Calculated properties

## Ba2SiGe3 (space group Imm2)
PBEsol results
average distance between Si and its 3 nearest neighbours: 2.529 Å